Calculated properties

* freestanding (111)-oriented ZrO₂ thin film 5 cation layers thick, cut from the ferroelectric orthorhombic Pca2_1 phase, polar axis c, with 1 × (O added as a peroxide) on each face per 46 Å² cell: r²SCAN+rVV10 (remark: not checked against measurements; it may have no barrier to the lower form; only metastable) Δd_1,2/d_bulk (cation layers counted from the positive-polarization face) 1.3 %, Δd_2,3/d_bulk (cation layers counted from the positive-polarization face) 0.6 %, Δd_3,4/d_bulk (cation layers counted from the positive-polarization face) 0.7 %, Δd_4,5/d_bulk (cation layers counted from the positive-polarization face) 1.2 %
* BPSG (Si₂₈B₆P₄O₇₅ model, Si:B:P = 14:3:2), one Ne atom, at one cell's bottleneck, in a ring of 5 Si, 1 B, 1 P and 7 O atoms, centred 2.04 Å from the nearest atom of the undisturbed glass, closest contact Ne to O 2.45 Å: r²SCAN+rVV10 (remark: the glass is a bond-switching model; the top is approximate, as no saddle converged) hopping distance for the barrier crossing 5.1 Å, max net atomic shift over the hop (glass atoms only) 0.2 Å, diffusion barrier of that individual hop from its less stable site, with coarser settings 0.26 eV, saddle-point energy of that single hop relative to its lower-energy endpoint (lower-precision settings) 0.36 eV
* bixbyite In2O3 (Ia-3), N on O's site next to a vacancy of O, charge +1, atom: In with 4 O at 2.08 to 2.24 Å and 1 N at 2.10 Å, 2.1 Å from the defect: HSE06 ΔSCF on r²SCAN geometries (remark: such values missed their lab check, which had only other elements) In 3d BE shift referenced to the same crystallographic site in the pristine host 0.34 eV, In 3d binding energy minus its site-averaged value in the defect-free lattice 0.36 eV
* dimerized Si(100)-(2×1) surface saturated with one H atom per dimer atom, TiI4 adsorbed, 1.18 nm² cell, gas at 10 Pa: transition-state theory on optB88-vdW//r²SCAN+rVV10 (remark: not checked against measurements) log10 of the equilibrium fractional coverage by the intact molecule at 250 °C, ignoring reactions -8.4
* gas-phase dissociation TeCl(SMe)⁻ → TeCl⁻ + SMe: ωB97M-V//ωB97X-D3(BJ) (remark: not checked against measurements) ΔE_diss(0 K) 1.67 eV
* bare Cu(111), reaction RuCp2 → Ru(C5H5)* + C5H5* (RuCp2 = bis(cyclopentadienyl)ruthenium), 0.88 nm² cell, gas at 10 Pa: transition-state theory on r²SCAN+rVV10 (remark: this method missed its lab check on sticking probabilities; the saddle may be that of another motion; with estimated vibrations) log10(net TOF / s⁻¹) at 150 °C, without competing reactions -20.2, log10(net TOF / s⁻¹) at 250 °C, without competing reactions -16.3, log10(net TOF / s⁻¹) at 350 °C, without competing reactions -13.6, log10(net TOF / s⁻¹) at 450 °C, without competing reactions -11.6
* hydroxylated α-cristobalite SiO₂(101) (single silanols, 4.9 OH/nm²), Si atom (in a molecule with no bond to the surface; bonded to O and 3 C) of intact adsorbed SiMe3(OEt), coverage 0.61 per nm²: HSE06 ΔSCF on r²SCAN+rVV10 geometries (remark: its lab check passed, but had no case like this) BE(Si 2p3/2) relative to E_vac of the surface prior to adsorption (single-line experimental calibration) 106.43 eV, Si 2p3/2 BE shift from the substrate signal -2.26 eV
* O vacancy in amorphous In–Ga–Zn–O with a cation ratio In:Ga:Zn of 1:3:6, 154-atom sample no. 4: DD-PBE0 (remark: a learned potential made the glass; not checked against measurements; corrected for the glass's own relaxation) trap depth below E_C of the (+2/0) level, with the energetically preferred site taken for each charge 0.50 eV
* the asymmetric 43.2° grain boundary (5 -8 4)/(-10 -2 1) (Σ35) in bcc Mo: r2SCAN meta-GGA V_exc per unit area 0.22 Å, minimum Mo-Mo internuclear distance 2.44 Å
* ZnInGaO4 (R3m), La on Ga's site: HSE06 hybrid DFT emission linewidth at 300 K for electron capture by the +1 charge state 0.72 eV
* Si–Si oxidation reaction between the HO₂⁻ anion and the Si(OH)F₂–SiH₃ molecular cluster model of silicon in water, 3 further explicit waters, etchant at 1 mol/L, multistep oxidation: DLPNO-CCSD(T)/CBS//B3LYP-D4 plus ωB97M-V/SMD solvation (remark: this method missed its lab check) ΔG of the reactant complex vs. separated reactants (25 °C) -29.4 kJ mol⁻¹, Gibbs free energy of the first transition state (Si-O bond formation and 2 H transfers) relative to the separated reactants at 25 °C 12.5 kJ mol⁻¹, ΔG_IM relative to the sum of the isolated reactants (adduct intermediate, T = 25 °C) -35.9 kJ mol⁻¹, ΔG(25 °C) for separated reactants → TS2 (Si–Si and O–O cleavage with Si–O formation and H transfer) -14.7 kJ mol⁻¹, Gibbs free energy of the product complex relative to the separated reactants at 25 °C -598.5 kJ mol⁻¹
* Al₂O₃(0001) (α phase, clean surface), surface O atom (bonded to 2 Al, and to Si of the adsorbate; 0.3 Å above the adsorbate-free surface's top heavy atom) beside intact adsorbed SiF4, coverage 0.73 per nm²: r²SCAN+rVV10 (remark: partly dissociated, with a bond stretched by over 18%; a bond of the surface opens) shortest O-Al bond distance 1.86 Å, largest bond length d(O–Al) 2.00 Å, d(O–Si_ads) 1.66 Å
* amorphous indium gallium zinc oxide with an atomic ratio of In:Ga:Zn = 1:1:2, Zn atom (bonded to 4 O; to 5 O without the defect; 3.25 Å from the defect) at interstitial H (charge -1; as H on metal; nearest metals Ga at 1.7 Å, In at 1.9 Å, Zn at 2.7 Å, In at 3.1 Å and Zn at 3.2 Å): LAK on r²SCAN geometries (remark: such values missed their lab check; a learned potential made the glass; usually not the lowest form at this charge) ⁶⁷Zn quadrupole coupling constant (C_Q) -22.5 MHz
* gaseous TaO2(OH), name: hydroxodioxotantalum: ωB97M-V without VV10//ωB97X-D3(BJ) (remark: not checked against measurements) average static electronic dipole polarizability 6.85 Å3
* zincblende Si₀.₅Ge₀.₅ (No. 216), V_Si-Fᵢ pair, an ordered alloy, net spin 1 μB at charge 0 and 2 μB at charge -1: r2SCAN meta-GGA (remark: the same atoms are lower as another defect; the spin is unsure; this method missed its lab check) ε(1-/0) − E_v 0.41 eV, E_c − ε(1-/0) 0.36 eV
* the 180° domain wall on (010) in polar orthorhombic (Pca21) Hf0.5Zr0.5O2, with the tetragonal pattern reversed and the polar layers shifted by half a cell, cations ordered in planes that alternate along c, at -1% biaxial strain across the polar axis: HSE06 on r²SCAN+rVV10 geometries (remark: not checked against measurements) areal energy density of the domain wall 262.1 mJ/m², E_b for whole-wall migration by one step, oxygen staying within its cation tetrahedron 447.7 mJ/m²
* CH₂CHC(C)O* + O* → CHCHC(C)O* + OH* on Ru(101̄5): harmonic transition-state theory on optB88-vdW//rev-vdW-DF2 (remark: the same calculation in rev-vdW-DF2 missed its lab check on barriers) log10(k_f/s⁻¹) at 200 °C, per site at unit coverages -4.7, log10(k_f/s⁻¹) at 300 °C, per site at unit coverages -1.6, log10(k_f/s⁻¹) at 400 °C, per site at unit coverages 0.6, log₁₀(k_−1/s⁻¹), reverse step, per site with θ = 1 for each reacting adsorbate, T = 300 °C 2.7
* O vacancy near the HfO₂/SiO₂/Si₀.₇₅Ge₀.₂₅(001) interface (Si₀.₇₅Ge₀.₂₅ strained to Si), 0.7 Å into the amorphous SiO2 from interface 1, the upper (001) face of Si0.75Ge0.25 against SiO2, total charge 0, reaction: Si-Si + H2 → Si-H + H-Si: HISS + transition-state theory with a kT/h prefactor (remark: one path at one site in one model; not checked against measurements) base-10 logarithm of the reverse rate constant (s⁻¹) including zero-point energy at 125 °C -19.2, base-10 logarithm of the reverse rate constant (s⁻¹) including zero-point energy at 400 °C -5.8
* Na5Sn2 (R-3m), r2SCAN structure: PBEsol + Boltzmann transport with a constant mean free path (remark: the same calculation in r2SCAN missed its lab check; a component's sign depends on the scattering that is assumed) ordinary R_H at 295 K (H ∥ a, low-field limit, negative if electron-like) 11.2 ×10⁻¹⁰ m³/C, low-field ordinary Hall coefficient R_H at 295 K for B ∥ c -1.33 ×10⁻¹⁰ m³/C, orientationally averaged weak-field ordinary Hall coefficient at 295 K 7.00 ×10⁻¹⁰ m³/C
* amorphous indium gallium zinc oxide with an atomic ratio of In:Ga:Zn = 2:1:2, O atom (neighbours Zn at 1.95 Å (which has 4 O), In at 2.06 Å (5 O), In at 2.16 Å (5 O), In at 2.64 Å (6 O)), defect-free, quenched sample 4: r2SCAN meta-GGA (remark: not checked against measurements; a learned potential made the glass) O 1s binding energy shift in the initial-state approximation, relative to the O mean in the pristine film 0.21 eV
* IrAl(110)/FE-Hf₀.₅Zr₀.₅O₂(001) (Pca2_1)/IrAl(110) junction at zero bias (short circuit), 8 cation planes thick, ordered alloy, CsCl-type IrAl strained to fit the film, abrupt single-domain model, polarization counted from cubic fluorite, polarized from bottom to top, with one O moved from the film's outermost layer into the electrode at the bottom interface, one per 79 Å², neutral cell, planes counted from the interface that the polarization points away from: r²SCAN+rVV10 (remark: not checked against measurements) defect-induced band shift in cation layer 1 with respect to the Fermi level -0.26 eV, defect-induced band shift in cation layer 2 with respect to the Fermi level -0.27 eV, defect-induced band shift in cation layer 3 with respect to the Fermi level -0.24 eV, defect-induced band shift in cation layer 4 with respect to the Fermi level -0.19 eV, defect-induced band shift in cation layer 5 with respect to the Fermi level -0.15 eV, defect-induced band shift in cation layer 6 with respect to the Fermi level -0.12 eV
* substitutional C on the O site plus added H near the a-SiO₂/a-InGaZnO₄ heterointerface (interface model 2), 1.7 Å into the amorphous SiO2 from interface 1: HSE06 hybrid DFT (remark: one site in one model; the passivant doesn't stay bonded at the defect; includes a wider rearrangement of the stack; an unsure charge correction; this method missed its lab check) E(+4/+3) − E_V, with E_V of amorphous InGaZnO₄ 1.05 eV
* C₂H₆_ads → C₂H₅_ads + H_ads step on the Ru/Si-terminated surface of CsCl-type RuSi(110): r²SCAN+rVV10//rev-vdW-DF2 (remark: not checked against measurements) reaction energy relative to isolated adsorbed species, without coadsorbate interactions 0.57 eV
* Cu on the Al sublattice at the Σ5 (310)[001] symmetric tilt GB of Cu3Au-type Al₃Sc, substituting for Al 0.9 Å from the boundary plane, one solute atom per 1.06 nm²: r2SCAN meta-GGA (remark: not checked against measurements) segregation energy E_seg (zero: solute substituting in bulk Al₃Sc, negative: bound) -0.71 eV
* amorphous indium gallium zinc oxide with an atomic ratio of In:Ga:Zn = 1:1:4, O atom (bonded to 4 Zn; 3.08 Å from the defect) at interstitial H (charge +1; as a hydroxyl; nearest metals Zn at 2.3 Å, Ga at 2.4 Å, Ga at 2.7 Å, Zn at 2.8 Å and Zn at 3.2 Å): LAK on r²SCAN geometries (remark: such values missed their lab check; a learned potential made the glass; includes a lasting rearrangement of the glass) nuclear quadrupole coupling constant C_Q of ¹⁷O -2.50 MHz
* tetragonal (P42/nmc) HfO2 with La on 12.5% of the cation sites and compensating vacancies on 3.12% of the O sites, clamped to the polar phase's (001) plane at -2% biaxial strain, in its own lowest orientation, one quasi-random Hf28La4O62 cell: DFT (PBEsol) (remark: not checked against measurements; the tetragonal cell is distorted, and is tetragonal only on average) calculated band gap (counting any defect levels) 3.97 eV
* wurtzite AlN with Lu on 50% of the cation sites, stress-free, one quasi-random Al24Lu24N48 cell: DFT (PBEsol) (remark: not checked against measurements) a-axis lattice constant 3.446 Å, c 5.061 Å
* MoSi2 (I4/mmm), C11b structure, in tension along [101], other stresses relaxed: RPBE (remark: the same calculation in r2SCAN missed its lab check; in r2SCAN an instability sets in before the peak) ideal tensile strength σ_ideal at the first Cauchy stress maximum 33.1 GPa
* NH₂O⁻ attack on a SiF₃-OSiH₃ cluster representing SiO₂ with Si–O bond rupture in aqueous medium, 3 further explicit waters, etchant at 1 mol/L, associative path: PBE0-D3(BJ)/SMD//B3LYP-D4 (remark: this method missed its lab check; the change with temperature is unreliable) log10 of the pseudo-first-order Eyring rate constant per bond in s⁻¹ at 80 °C and 1 mol/L etchant 4.3
* monoclinic hafnium oxide (No. 14), Co_Hf defect, charge 0, spin 5/2, about C1 symmetry, nucleus: Co with 6 O at 1.85 to 2.14 Å, part of the defect and with the most spin: r²SCAN on HSE06 geometries (remark: not checked against measurements; a lower, rearranged state exists) ⁵⁹Co nuclear quadrupole coupling constant 121 MHz
* NF₃ on the bare rhodium (111) surface, coverage 1.01 per nm², reacted: split into N (on Rh) and 3 × F (on Rh), 3 F-N bonds opened: r²SCAN+rVV10 (remark: this method missed its lab check; other products may be lower) reactive adsorption energy relative to the gas-phase molecule (negative = exothermic) -7.02 eV
* Ni on the Si site at the (101) twin boundary in MnP-type NiSi, 1.98 solute atoms per nm²: r2SCAN meta-GGA (remark: a lower structure may exist) minimum Ni-Ni internuclear distance 2.28 Å, d_min(Ni-Si) 2.29 Å, net Bader charge of the Ni solute atom -0.21 e, normal expansion relative to the clean grain boundary 0.02 Å